Simulation summary

tetragonal Al3Fe4V in P4/mmm, substitutional Cd impurity at the Al site (site 2 of 2), 1/12 substitution
functional: r²SCAN
remark: doubtful
density of states within about 0.4 eV of the Fermi energy: 0.562 states/eV per atom
total spin moment per cell: 7.95 Bohr magnetons
largest single-site spin moment (m_max): 2.567 Bohr magnetons

monoclinic Se5Sn in C2/m, 2D slab, N = 4 layers
functional: HSE12s
ionisation energy: 6.07 eV

CoNi2, (001) film, about 10 Å thick, with Ru for the outermost Ni
functional: r²SCAN
work function: 4.92 eV

α″-Fe8N, (101)-oriented surface, slab thickness = 12.4 Å
functional: r²SCAN
total magnetic moment per atom: 2.43 Bohr magnetons per atom

rhombohedral CsLaTe2 in R-3m, (11-20)-oriented surface, slab thickness = 7.0 Å
functional: r²SCAN
ionisation energy: 4.04 eV

IrAuSn4 in P4/mmm, (101) surface, 3.8 Å film
functional: PBEsol
remark: doubtful
density of states within about 0.2 eV of the Fermi energy: 0.805 states/eV per atom

rhombohedral BeCd4SSe4 in R3m, (11-20)-oriented surface, slab thickness = 8.2 Å
functional: HSE06
theoretical lowest direct band-gap energy E_dir: 2.478 eV

orthorhombic Au2PdTi in Pmmn, (100)-oriented surface, slab thickness = 7.0 Å
functional: PBEsol
theoretical VBM–CBM gap: 0.00 eV

monoclinic AsS2Sb2 in C2/m, substitutional Zn impurity at the Sb site (3-fold site), 1/12 substitution
functional: r²SCAN
remark: doubtful: it includes the strain energy of another functional's geometry
energy of substitution: 0.58 eV

MnGe2 in I4/mcm
functional: r²SCAN
total magnetic moment per atom: 0.72 Bohr magnetons per atom

monoclinic HfS6SnTi in Cm, 2D slab, N = 3 layers
functional: r2SCAN+D3(BJ)
remark: doubtful
ionisation energy: 6.75 eV

tetragonal MoSi6TaW in I4mm, (110)-oriented surface, slab thickness = 9.1 Å
functional: r²SCAN
work function: 4.22 eV